monoclinic Y4Al2O9 by r2SCAN => rms vibrational amplitude of yttrium along a single axis at T = 0 K 0.036 Å, rms vibrational amplitude of aluminum along a single axis at T = 0 K 0.042 Å, rms vibrational amplitude of oxygen along a single axis at T = 0 K 0.057 Å
K2Sn2Si2O7 [P-3m1] by r2SCAN => rms vibrational amplitude of potassium along a single axis at T = 0 K 0.061 Å, rms vibrational amplitude of tin along a single axis at T = 0 K 0.037 Å, rms vibrational amplitude of silicon along a single axis at T = 0 K 0.042 Å, rms vibrational amplitude of oxygen along a single axis at T = 0 K 0.061 Å
BaAu2F8 [I-4] by r2SCAN => rms vibrational amplitude of barium along a single axis at T = 0 K 0.043 Å, rms vibrational amplitude of gold along a single axis at T = 0 K 0.040 Å, rms vibrational amplitude of fluorine along a single axis at T = 0 K 0.075 Å
Sr2CdAs2 [No. 36] by r2SCAN+rVV10 => rms vibrational amplitude of strontium along a single axis at T = 0 K 0.045 Å, rms vibrational amplitude of cadmium along a single axis at T = 0 K 0.042 Å, rms vibrational amplitude of arsenic along a single axis at T = 0 K 0.044 Å
Hg3AsSe4I [No. 186] by r2SCAN+rVV10 => rms vibrational amplitude of mercury along a single axis at T = 0 K 0.047 Å, rms vibrational amplitude of arsenic along a single axis at T = 0 K 0.047 Å, rms vibrational amplitude of selenium along a single axis at T = 0 K 0.046 Å, rms vibrational amplitude of iodine along a single axis at T = 0 K 0.047 Å
BaLa2Cr2O7 [I4/mmm] by r2SCAN+U => rms vibrational amplitude of barium along a single axis at T = 0 K 0.033 Å, rms vibrational amplitude of lanthanum along a single axis at T = 0 K 0.032 Å, rms vibrational amplitude of chromium along a single axis at T = 0 K 0.035 Å, rms vibrational amplitude of oxygen along a single axis at T = 0 K 0.058 Å
La2NiO4 [No. 138] by r2SCAN+U => rms vibrational amplitude of lanthanum along a single axis at T = 0 K 0.034 Å, rms vibrational amplitude of nickel along a single axis at T = 0 K 0.039 Å, rms vibrational amplitude of oxygen along a single axis at T = 0 K 0.062 Å
LaScSb [No. 139] by r2SCAN+rVV10 => rms vibrational amplitude of lanthanum along a single axis at T = 0 K 0.037 Å, rms vibrational amplitude of scandium along a single axis at T = 0 K 0.051 Å, rms vibrational amplitude of antimony along a single axis at T = 0 K 0.037 Å
PtN2 [Pa-3] by r2SCAN => rms vibrational amplitude of platinum along a single axis at T = 0 K 0.022 Å, rms vibrational amplitude of nitrogen along a single axis at T = 0 K 0.043 Å
BeSiSb2 [I-42d] by r2SCAN+rVV10 => rms vibrational amplitude of beryllium along a single axis at T = 0 K 0.068 Å, rms vibrational amplitude of silicon along a single axis at T = 0 K 0.049 Å, rms vibrational amplitude of antimony along a single axis at T = 0 K 0.037 Å
gadolinium scandium oxide [No. 148] by r2SCAN => rms vibrational amplitude of gadolinium along a single axis at T = 0 K 0.032 Å, rms vibrational amplitude of scandium along a single axis at T = 0 K 0.040 Å, rms vibrational amplitude of oxygen along a single axis at T = 0 K 0.056 Å
ZnIn4P4S [R3m] by r2SCAN+rVV10 => rms vibrational amplitude of zinc along a single axis at T = 0 K 0.052 Å, rms vibrational amplitude of indium along a single axis at T = 0 K 0.041 Å, rms vibrational amplitude of phosphorus along a single axis at T = 0 K 0.049 Å, rms vibrational amplitude of sulfur along a single axis at T = 0 K 0.053 Å
Sr3AsN [Pnma] by r2SCAN+rVV10 => rms vibrational amplitude of strontium along a single axis at T = 0 K 0.046 Å, rms vibrational amplitude of arsenic along a single axis at T = 0 K 0.049 Å, rms vibrational amplitude of nitrogen along a single axis at T = 0 K 0.062 Å
CaIn2P2 [P63/mmc] by r2SCAN => rms vibrational amplitude of calcium along a single axis at T = 0 K 0.053 Å, rms vibrational amplitude of indium along a single axis at T = 0 K 0.040 Å, rms vibrational amplitude of phosphorus along a single axis at T = 0 K 0.050 Å
silver cobaltite [No. 194] by r2SCAN+U => rms vibrational amplitude of silver along a single axis at T = 0 K 0.036 Å, rms vibrational amplitude of cobalt along a single axis at T = 0 K 0.032 Å, rms vibrational amplitude of oxygen along a single axis at T = 0 K 0.048 Å
langasite-type Ba3Zn3(TeO6)(PO4)2 by r2SCAN => rms vibrational amplitude of barium along a single axis at T = 0 K 0.038 Å, rms vibrational amplitude of zinc along a single axis at T = 0 K 0.044 Å, rms vibrational amplitude of phosphorus along a single axis at T = 0 K 0.041 Å, rms vibrational amplitude of tellurium along a single axis at T = 0 K 0.032 Å, rms vibrational amplitude of oxygen along a single axis at T = 0 K 0.062 Å
KV(SO4)2 [R-3] by r2SCAN+U => rms vibrational amplitude of potassium along a single axis at T = 0 K 0.070 Å, rms vibrational amplitude of vanadium along a single axis at T = 0 K 0.042 Å, rms vibrational amplitude of sulfur along a single axis at T = 0 K 0.043 Å, rms vibrational amplitude of oxygen along a single axis at T = 0 K 0.062 Å
weberite-type Na2Te2O7 by r2SCAN => rms vibrational amplitude of sodium along a single axis at T = 0 K 0.070 Å, rms vibrational amplitude of tellurium along a single axis at T = 0 K 0.028 Å, rms vibrational amplitude of oxygen along a single axis at T = 0 K 0.058 Å
ZnInAlS4 [No. 82] by r2SCAN => rms vibrational amplitude of zinc along a single axis at T = 0 K 0.049 Å, rms vibrational amplitude of indium along a single axis at T = 0 K 0.041 Å, rms vibrational amplitude of aluminum along a single axis at T = 0 K 0.052 Å, rms vibrational amplitude of sulfur along a single axis at T = 0 K 0.053 Å
LaNi4Si [No. 65] by r2SCAN => rms vibrational amplitude of lanthanum along a single axis at T = 0 K 0.035 Å, rms vibrational amplitude of nickel along a single axis at T = 0 K 0.043 Å, rms vibrational amplitude of silicon along a single axis at T = 0 K 0.048 Å
Be2TeS [No. 122] by r2SCAN => rms vibrational amplitude of beryllium along a single axis at T = 0 K 0.068 Å, rms vibrational amplitude of tellurium along a single axis at T = 0 K 0.035 Å, rms vibrational amplitude of sulfur along a single axis at T = 0 K 0.047 Å
Si(SeO3)2 [No. 14] by r2SCAN => rms vibrational amplitude of silicon along a single axis at T = 0 K 0.041 Å, rms vibrational amplitude of selenium along a single axis at T = 0 K 0.036 Å, rms vibrational amplitude of oxygen along a single axis at T = 0 K 0.055 Å
TiNiSi-type LaPtSn by r2SCAN => rms vibrational amplitude of lanthanum along a single axis at T = 0 K 0.038 Å, rms vibrational amplitude of platinum along a single axis at T = 0 K 0.036 Å, rms vibrational amplitude of tin along a single axis at T = 0 K 0.037 Å
PrCrTeO6 [No. 163] by r2SCAN+U => rms vibrational amplitude of praseodymium along a single axis at T = 0 K 0.034 Å, rms vibrational amplitude of chromium along a single axis at T = 0 K 0.036 Å, rms vibrational amplitude of tellurium along a single axis at T = 0 K 0.028 Å, rms vibrational amplitude of oxygen along a single axis at T = 0 K 0.055 Å
CsDyCdTe3 [No. 63] by r2SCAN+rVV10 => rms vibrational amplitude of cesium along a single axis at T = 0 K 0.051 Å, rms vibrational amplitude of dysprosium along a single axis at T = 0 K 0.039 Å, rms vibrational amplitude of cadmium along a single axis at T = 0 K 0.046 Å, rms vibrational amplitude of tellurium along a single axis at T = 0 K 0.041 Å
K2Mn(SeO3)2 [R-3m] by r2SCAN+U => rms vibrational amplitude of potassium along a single axis at T = 0 K 0.064 Å, rms vibrational amplitude of manganese along a single axis at T = 0 K 0.046 Å, rms vibrational amplitude of selenium along a single axis at T = 0 K 0.041 Å, rms vibrational amplitude of oxygen along a single axis at T = 0 K 0.068 Å
Rb2AgHg2Cl8 [No. 12] by r2SCAN+rVV10 => rms vibrational amplitude of rubidium along a single axis at T = 0 K 0.056 Å, rms vibrational amplitude of silver along a single axis at T = 0 K 0.046 Å, rms vibrational amplitude of mercury along a single axis at T = 0 K 0.048 Å, rms vibrational amplitude of chlorine along a single axis at T = 0 K 0.067 Å
lacroixite (NaAl(PO4)F) by r2SCAN => rms vibrational amplitude of sodium along a single axis at T = 0 K 0.067 Å, rms vibrational amplitude of aluminum along a single axis at T = 0 K 0.043 Å, rms vibrational amplitude of phosphorus along a single axis at T = 0 K 0.037 Å, rms vibrational amplitude of oxygen along a single axis at T = 0 K 0.053 Å, rms vibrational amplitude of fluorine along a single axis at T = 0 K 0.054 Å
CaAuAs [P63/mmc] by r2SCAN => rms vibrational amplitude of calcium along a single axis at T = 0 K 0.056 Å, rms vibrational amplitude of gold along a single axis at T = 0 K 0.038 Å, rms vibrational amplitude of arsenic along a single axis at T = 0 K 0.046 Å
palladium difluoride [No. 205] by r2SCAN => rms vibrational amplitude of palladium along a single axis at T = 0 K 0.036 Å, rms vibrational amplitude of fluorine along a single axis at T = 0 K 0.062 Å
HfZrSeS5 [Pm] by r2SCAN+rVV10 => rms vibrational amplitude of hafnium along a single axis at T = 0 K 0.031 Å, rms vibrational amplitude of zirconium along a single axis at T = 0 K 0.036 Å, rms vibrational amplitude of selenium along a single axis at T = 0 K 0.044 Å, rms vibrational amplitude of sulfur along a single axis at T = 0 K 0.051 Å
Li2CoSiO4 [Pna21] by r2SCAN+U => rms vibrational amplitude of lithium along a single axis at T = 0 K 0.080 Å, rms vibrational amplitude of cobalt along a single axis at T = 0 K 0.043 Å, rms vibrational amplitude of silicon along a single axis at T = 0 K 0.042 Å, rms vibrational amplitude of oxygen along a single axis at T = 0 K 0.055 Å